Calculated properties

Compound, System, Functional, Remark, Result
amorphous InGaZnO_x (In/Ga/Zn molar ratio 1/3/2), "Ga atom (bonded to 4 O at 1.81 to 1.87 Å) (the lower in coupling of 2 such), melt-quench model no. 8, without defects", r²SCAN with semicore states, such values missed their lab check; a learned potential made the glass, C_Q(⁷¹Ga) -15.5 MHz
amorphous InGaZnO_x (In/Ga/Zn molar ratio 1/1/2), "Ga atom (bonded to 4 O; 3.39 Å from the defect) at interstitial H (charge -1; as H on metal; nearest metals Zn at 1.7 Å, In at 2.0 Å, In at 2.8 Å, Zn at 3.1 Å and Ga at 3.4 Å)", HSE06 on r²SCAN geometries, "such values missed their lab check; a learned potential made the glass; usually not the lowest form at this charge; the sign means little, as η is near 1", C_Q(⁷¹Ga) 10.9 MHz
amorphous In-Ga-O with In:Ga = 1:5, "Ga atom (bonded to 5 O; 3.54 Å from the defect) at an O vacancy (charge +2; the missing O was bonded to 1 In and 2 Ga; nearest metals In at 2.3 Å, Ga at 2.5 Å, Ga at 2.9 Å, Ga at 3.1 Å and Ga at 3.3 Å)", DFT-r2SCAN, such values missed their lab check; a learned potential made the glass; includes a lasting rearrangement of the glass, C_Q(⁷¹Ga) 7.2 MHz; EFG tensor asymmetry 0.87
amorphous Ga-Zn-O with Ga:Zn = 5:1, "Ga atom (with a share of the trapped electrons; neighbours O at 1.85, 1.90 and 1.94 Å; nearest metal Ga at 2.41 Å; 1.57 Å from the defect) at an O vacancy (charge 0; the missing O was bonded to 2 Ga and 1 Zn; nearest metals Ga at 1.4 Å, Ga at 1.6 Å, Zn at 2.3 Å, Ga at 2.8 Å and Ga at 3.2 Å)", HSE06 on r²SCAN geometries, such values missed their lab check; a learned potential made the glass, C_Q(⁷¹Ga) -23.5 MHz; EFG tensor asymmetry 0.48
amorphous form of Ga₂O₃, "Ga atom (neighbours O at 1.86, 1.86 and 1.87 Å; H at 1.56 Å; nearest metal Ga at 2.96 Å; 1.56 Å from the defect) at an O vacancy holding one H (charge +1; as H on metal; the missing O was bonded to 3 Ga; nearest metals Ga at 1.9 Å, Ga at 2.2 Å, Ga at 2.2 Å, Ga at 3.2 Å and Ga at 3.4 Å)", HSE06 on r²SCAN geometries, such values missed their lab check; a learned potential made the glass, C_Q(⁷¹Ga) 33.8 MHz; EFG tensor asymmetry 0.55
amorphous InGaZnO_x (In/Ga/Zn molar ratio 1/3/6), "Ga atom (bonded to 4 O; 2.48 Å from the defect) at interstitial H (charge -1; as a hydroxyl; nearest metals Zn at 2.5 Å, Ga at 2.5 Å, Zn at 2.5 Å, Ga at 2.7 Å and Zn at 3.0 Å)", LAK on r²SCAN geometries, "such values missed their lab check; a learned potential made the glass; metals trap two of the electrons, and in HSE06 such forms are almost never as stable as charge +1; includes a lasting rearrangement of the glass", C_Q(⁷¹Ga) 17.2 MHz
amorphous InGaZnO_x (In/Ga/Zn molar ratio 3/2/1), "Ga atom (bonded to 6 O; to 5 O without the defect; 3.58 Å from the defect) at an O vacancy with one H 6.8 Å away (charge +1; as H on metal; the missing O was bonded to 2 In, 1 Ga and 1 Zn; the metals nearest to the vacant site are Zn at 1.9 Å, In at 1.9 Å, Ga at 2.3 Å, In at 2.5 Å and In at 3.4 Å)", DFT-r2SCAN, such values missed their lab check; a learned potential made the glass; includes a lasting rearrangement of the glass, C_Q(⁷¹Ga) -10.8 MHz; EFG tensor asymmetry 0.72
amorphous In-Ga oxide (In:Ga = 1:2), "Ga atom (bonded to 4 O; 3.36 Å from the defect) at interstitial H (charge -1; as a hydroxyl; nearest metals Ga at 2.4 Å, In at 2.8 Å, Ga at 2.9 Å, Ga at 3.1 Å and Ga at 3.4 Å)", DFT-r2SCAN, "such values missed their lab check; a learned potential made the glass; metals trap two of the electrons, and in HSE06 such forms are almost never as stable as charge +1", C_Q(⁷¹Ga) -14.8 MHz; EFG tensor asymmetry 0.33